Calculated properties

With transition-state theory on RPBE//r²SCAN+rVV10, we obtain for the reaction W(CO)5* → W(CO)4* + CO* (further dissociation; following W(CO)6 → W(CO)5* + CO*; the grafted W is bonded to four Cu of the surface) on bare Cu(111) surface (surface supercell of 0.88 nm²) (remark: not checked against measurements) a log10 of the rate constant of crossing the barrier in s⁻¹ (100 °C) of 2.1, a log10 of the rate constant of crossing the barrier in s⁻¹ (200 °C) of 4.4, a log10 of the rate constant of crossing the barrier in s⁻¹ (300 °C) of 5.9 and a log10 of the rate constant of crossing the barrier in s⁻¹ (400 °C) of 6.9.
Calculations on an ordered alloy with P on 1 of 16 W sites in W (Im-3m) (neutral W15P cell of symmetry Pm-3m, in tension along [100], other stresses relaxed) with RPBE yield a true tensile stress (at 13.3% tensile strain) of 22.0 GPa, a true tensile stress (at 15% tensile strain) of 21.6 GPa and a true tensile stress (at 17.5% tensile strain) of 19.8 GPa.
With LAK on r²SCAN geometries, we obtain for an O atom (bonded to 2 In, 1 Ga and 1 Zn at 1.90 to 2.21 Å) in amorphous In-Ga-Zn oxide (In:Ga:Zn = 3:2:1) (defect-free, quenched sample 3) (remark: such values missed their lab check; a learned potential made the glass) a quadrupole coupling C_Q of ¹⁷O of 2.49 MHz.
Calculations on an F atom (bonded to 2 Hf of the surface) of reacted XeF2 (split into Xe (with no bond to the surface) and 2 × F (on Hf)) on hydroxylated monoclinic HfO2 (001) facet with 7.6 μ-OH groups per nm² (adsorption density 0.95 nm⁻²) with r²SCAN ΔSCF on r²SCAN+rVV10 geometries (remark: its lab check passed, but had no case like this; other products may be lower) yield a core-level F 1s binding energy (from the vacuum level of the adsorbate-free surface, calibrated to one measured line) of 690.47 eV.
Calculations on AlH2Cp adsorbed on Al-terminated Ni2Al3(10-11) with detailed balance with unit sticking on RPBE//rev-vdW-DF2 (remark: the same calculation in rev-vdW-DF2 missed its lab check on binding energies; an adsorbate's ring lies on the surface, and has nearly left its metal) yield a log10 of the desorption rate constant in s⁻¹ (200 °C) of 8.5, a log10 of the desorption rate constant in s⁻¹ (300 °C) of 10.5 and a log10 of the desorption rate constant in s⁻¹ (400 °C) of 11.9.
With HSE06, we obtain for an interfacial N dangling bond backed by three Ga, with F added, in Al2O3/GaN(0001) (1.2 Å into the GaN from its (000-1) nitrogen-face interface with Al2O3 (interface 2)) (remark: one site in one model; a lower structure may be missing; the passivant doesn't stay bonded at the defect; the defect moves or rebonds away from this site; its depth differs with its charge; this method missed its lab check) a transition level above valence band of GaN (0/-1) of 0.91 eV and a transition level above valence band of GaN (-1/-2) of 1.68 eV.
Calculations on Ag replacing Ga (AgGa) in hexagonal GaN (charge 0, spin 1, about Cs symmetry, nucleus: Ag with 4 N at 2.13 to 2.18 Å, part of the defect, 2.18 Å from the atom with the most spin) with PBEsol on HSE06 geometries yield a net spin on the atom (in its Voronoi cell) of 0.449 electrons.
Calculations on CH3OH* → CH3O* + H* on Rh(111) at an hfac precoverage of 1.3 nm⁻² (1.57 nm² cell, hfac: hexafluoroacetylacetonate) with optB88-vdW//rev-vdW-DF2 (remark: not checked against measurements) yield a reaction energy (each species adsorbed separately) of 0.20 eV.
Calculations on the reaction Al-O + NH3 → Al-NH2 + H-O of one molecule with one Al-O bond in Al3O3N with an amorphous structure (at one 1.77 Å bond picked as typical, with the attacked Al bonded to 3 O and 1 N, and the leaving O to 3 Al at angles of 112° and 114° to the bond, at the transition state) with r²SCAN+rVV10 (remark: a learned potential made the glass; other bonds change too; the attacked bond doesn't fully break; a higher saddle may lie on the way) yield a Bader charge of the attacked Al of 2.48 e, a Bader charge of the leaving O of -1.49 e, a Bader charge of the molecule's N of -1.69 e and a Bader charge of the transferred H of 0.56 e.
With HSE06, we obtain for hydrogen interstitial (H_i) in a-In-Ga-Zn-O with In:Ga:Zn = 10:1:1 (mean value over the sites) (remark: a learned potential made the glass; not checked against measurements; some of its traps are shallow in r2SCAN, and may ionise in a larger cell) an energy as a hydroxyl beside two trapped electrons less that as a hydride (charge -1) of -0.32 eV.
Calculations on Zn replacing Al adjacent to Hf replacing Al (ZnAl–HfAl) in wurtzite AlN (No. 186) (charge 0, atom: Zn with 4 N at 2.01 to 2.06 Å, part of the defect) with r²SCAN ΔSCF (remark: such values missed their lab check, which had only other elements) yield a core-level Zn 2p binding-energy shift (relative to Zn on Al's site at charge -1) of 0.63 eV, an initial-state part of the Zn 2p shift (relative to Zn on Al's site at charge -1) of 0.69 eV and a final-state (screening) part of the Zn 2p shift (relative to Zn on Al's site at charge -1) of -0.06 eV.
With r²SCAN ΔSCF on r²SCAN+rVV10 geometries, we obtain for a C atom (in C4FeO4; bonded to O and Fe; C-O 1.15 Å, C-Fe 1.75 Å; one of 2 alike) of the adsorbed product of the step Fe(CO)5 → Fe(CO)4* + CO on hydroxylated alpha-phase Al2O3 (0001) with 15.3 × 10¹⁴ bridging OH groups per cm² (adsorption density 0.73 nm⁻²) (remark: not checked against measurements; the product may have lower forms) an initial-state part of the C 1s shift (relative to C bonded to O and Fe in gaseous Fe(CO)5, a mean over 5 such atoms) of -1.67 eV.
Calculations on the oxidation of the Si-Si bond in the SiH3-SiH3 cluster (a model for silicon) by H2O2 in aqueous medium (6 extra explicit H2O, [etchant] = 1 M, multistep oxidation pathway) with B3LYP-D4/C-PCM (remark: this method missed its lab check) yield a Gibbs energy rise at 25 °C (between the two points that set ωB97M-V's barrier) of 119.3 kJ/mol.
Calculations on F-doped rutile GeO2 (P42/mnm) with 3.12% of the O sites substituted (2.2×10²¹ cm⁻³) (neutral dopants arranged periodically, fixed undoped r2SCAN cell, without spin-orbit interaction) with TASK on r²SCAN geometries (remark: the same calculation in HSE06 missed its lab check) yield a calculated change in the band gap on doping (between the host-like band edges) of -0.100 eV.
Calculations on a freestanding 2.97-nm-thick (111)-oriented thin film of OsSi (No. 221) (thickness 35 atomic layers, two Si-terminated surfaces, T = 300 K, I ∥ [1-21]) with r2SCAN (remark: not checked against measurements) yield a ballistic conductance per width of 14.5 G₀/nm, a ballistic conductance per cross-sectional area of 0.378 ×10¹⁵ S/m², a ratio to the bulk's ballistic conductance per area of 0.817 and a ratio to the bulk's conductivity (at the same constant relaxation time) of 0.570.
With rev-vdW-DF2, we obtain for the reaction TiCpCl2* → TiCpCl* + Cl* on Si-terminated TiSi(210) (axes b < c < a) (remark: this method puts whole depositions too far uphill) a reaction energy (each species adsorbed separately) of 0.29 eV.
With PBEsol ΔSCF on r²SCAN+rVV10 geometries, we obtain for an S atom (bonded to H and C, and to Zn of the surface) of intact adsorbed EtSH on bare zinc-blende ZnS(110) (adsorption density 0.82 nm⁻²) (remark: its lab check passed, but had no case like this) a core-level S 2p3/2 binding energy (from the vacuum level of the adsorbate-free surface, calibrated to one measured line) of 169.10 eV and a core-level S 2p3/2 binding-energy shift (relative to the substrate's own line) of 1.93 eV.
Calculations on NH2(ads) → NH(ads) + H(ads) on Al-terminated NiAl(100) with RPBE//rev-vdW-DF2 yield an activation barrier from the adsorbed reactant of 1.36 eV.
With HISS, we obtain for V_O–2F complex near the interface of a-SiO2 on a-InGaZnO4 (6.3 Å from interface 2 on the amorphous InGaZnO4 side) (remark: one site in one model; an unsure charge correction; a lower structure may be missing; its depth differs with its charge; not checked against measurements) a passivation reaction energy (negative if exothermic) exchanging atoms with F2 molecules (Fermi level at mid-gap of amorphous InGaZnO4) of -4.80 eV and a passivation reaction energy (negative if exothermic) from 2 HF, releasing H2 (Fermi level at mid-gap of amorphous InGaZnO4) of 1.29 eV.
Calculations on the reaction Si-H* + Sb(NMe2)3 → Si-Sb(NMe2)2* + HNMe2 (ligand exchange on a hydrogen-ended surface) on silicon (100)-(2×1) surface, dimer dangling bonds each saturated by one H (surface supercell of 1.18 nm²) with rev-vdW-DF2//r²SCAN+rVV10 (remark: not checked against measurements; includes a rearrangement after desorption) yield an overall barrier (largest rise from any state to a later one, desorption included) of 0.45 eV.
With harmonic transition-state theory on optB88-vdW//rev-vdW-DF2, we obtain for the reaction SiH3N(CH3)2* → N(CH3)2* + SiH3* on Si-terminated CoSi2(111) precovered with 3.6 N(CH3)2 per nm² (A = 1.12 nm²) (remark: the same calculation in rev-vdW-DF2 missed its lab check on clean surfaces' barriers; the barrier may be too high, as the path starts above the reactants' lowest state; the layer rearranges into a higher form than its reference, and a lower one may exist; the path may rise further; a lower path may have been missed; only an estimate, as no saddle converged; may be too fast, as any rise to the separated fragments isn't counted) a log10 of the forward rate constant in s⁻¹ (200 °C) of -6.7, a log10 of the forward rate constant in s⁻¹ (300 °C) of -3.6, a log10 of the forward rate constant in s⁻¹ (400 °C) of -1.4 and a log10 of the reaction probability per collision from the gas (300 °C, if the layer doesn't block it) of -15.1.
Calculations on N occupying the oxygen site in a-InGaZnO4 cooled from the melt at 270 K/ps (site: O, original neighbors: Ga 1.87 Å, Ga 1.92 Å, In 2.18 Å, Zn 2.22 Å) with r2SCAN (remark: a learned potential made the glass; not checked against measurements, and a related check on crystals missed; a single hole may be bound too weakly; one site in one model; may include the glass's own relaxation; includes a lasting rearrangement of the glass) yield a transition level below conduction band (+1/0) of 0.56 eV, a transition level below conduction band (0/-1) of 0.55 eV, a transition level above valence band (+1/0) of 0.60 eV and a transition level above valence band (0/-1) of 0.61 eV.
With PBEsol on r²SCAN geometries, we obtain for vacancy-assisted Cr migration in Nb2N (No. 162) (substitutional on the Nb site, paired with a Nb vacancy, chemical potentials limited by the elemental phases or spontaneous vacancy formation, competing compounds neglected) (remark: the same calculation in r2SCAN missed its lab check; diffusion in real samples may be far faster) an activation energy of diffusion with equilibrium vacancies (Nb-rich) of 6.05 eV and an activation energy of diffusion with equilibrium vacancies (N-rich) of 4.44 eV.
With r2SCAN, we obtain for an O atom (bonded to 2 Ga and 1 Zn; 2.94 Å from the defect) at an O vacancy with one H 2.4 Å away (charge -1; as H on metal; the missing O was bonded to 1 Ga and 2 Zn; the metals nearest to the vacant site are Ga at 1.4 Å, Zn at 1.6 Å, Zn at 1.7 Å, Ga at 3.3 Å and Ga at 3.4 Å) in amorphous GaZnO_x (Ga/Zn = 1/1) (remark: not checked against measurements; a learned potential made the glass; metals trap two of the electrons; without the cell's charged background, about 0.2 eV higher per unit of positive charge; with the core hole its sign may differ) an initial-state O 1s binding-energy shift (relative to its element's mean in the defect-free film) of -0.40 eV and an initial-state O 1s binding-energy shift (relative to the same atom without the defect) of -0.11 eV.
Calculations on a Ga atom (bonded to 4 O; 3.19 Å from the defect) at interstitial H (charge -1; as H on metal; nearest metals Ga at 1.9 Å, In at 1.9 Å, Ga at 3.0 Å, Ga at 3.2 Å and Ga at 3.3 Å) in a-InGaZnO (In:Ga:Zn = 2:3:1) with r2SCAN (remark: not checked against measurements; a learned potential made the glass; usually not the lowest form at this charge; without the cell's charged background, about 0.2 eV higher per unit of positive charge; with the core hole its sign may differ) yield an initial-state Ga 1s binding-energy shift (relative to its element's mean in the defect-free film) of 0.26 eV and an initial-state Ga 1s binding-energy shift (relative to the same atom without the defect) of -0.13 eV.
With optB88-vdW//rev-vdW-DF2, we obtain for *SiI3N(CH3)2 → *SiI2N(CH3)2 + *I on the Si/Ti-terminated Ti5Si3(0001) facet (remark: not checked against measurements; the program warned about an electronic state) a reaction energy (each species adsorbed separately) of -3.80 eV.
With r2SCAN, we obtain for wurtzite AlN co-doped with Li (4.17% of cation sites) and Si (8.33% of cation sites) (zero pressure, single Al42Si4Li2N48 SQS realization, uniform (no nucleation or domain walls) switching through the layered hexagonal structure) (remark: not checked against measurements) a switching barrier of 239.6 meV per formula unit, an energy of the reversed state relative to the start, with the dopants left in place of -3.2 meV per formula unit and a spontaneous polarization (half the charge switched along c) of 135.7 μC/cm².
With PW6B95-D3(BJ)//ωB97X-D3(BJ) (ωB97X-V for some structures), we obtain for the gas-phase conversion of MoBr4 to Mo(SiCl3)Br3 via silylation by SiHCl3 with release of HBr (remark: not checked against measurements) an activation enthalpy at 298 K (from separated reactants, triplet path) of 132.5 kJ/mol.
With r²SCAN-D4//ωB97X-D3(BJ), we obtain for the gas-phase dissociation NbPhF4 → NbF4 + Ph (remark: not checked against measurements) a bond dissociation energy at 0 K of 2.80 eV.
Calculations on a freestanding 0.55-nm-thick (001)-oriented thin film of HfSi2 (No. 63) (3-layer slab at 300 K, current in the [100] direction) with PBEsol + non-self-consistent spin-orbit coupling on rescaled r²SCAN geometries (remark: not checked against measurements) yield a ballistic conductance per width (Fermi level shifted by -0.2 eV) of 4.70 G₀/nm, a ballistic conductance per width (Fermi level shifted by -0.1 eV) of 5.02 G₀/nm, a ballistic conductance per width (Fermi level shifted by +0.1 eV) of 4.97 G₀/nm and a ballistic conductance per width (Fermi level shifted by +0.2 eV) of 5.07 G₀/nm.
With LAK with a full core hole on r²SCAN geometries, we obtain for an O atom (neighbours Zn at 1.96 Å (which has 4 O), Zn at 2.00 Å (4 O), Zn at 2.01 Å (4 O), Zn at 2.03 Å (5 O)) in amorphous Ga-Zn oxide (Ga:Zn = 1:2) (defect-free, quenched sample 7, 1 eV broadening, energy scale calibrated to ZnO's measured peak) (remark: not checked against measurements; a learned potential made the glass) a peak cross-section of the O K-edge absorption (1st of 4 peaks) of 1.05 Mb, a peak cross-section of the O K-edge absorption (2nd of 4 peaks) of 0.94 Mb, a peak cross-section of the O K-edge absorption (3rd of 4 peaks) of 0.49 Mb and a peak cross-section of the O K-edge absorption (4th of 4 peaks) of 0.54 Mb.
With TASK, we obtain for V_Si near the SiO2/Si0.5Ge0.5(001) interface (Si0.5Ge0.5 pseudomorphic to Si) (at a depth of 2.2 Å in the Si0.5Ge0.5 from interface 1, with 2 Ge + 2 Si as nearest neighbors) (remark: one site in one model; not converged with the cell's size; the same calculation in HSE06 missed its lab check) an effective correlation energy U (charge -1) of 0.37 eV.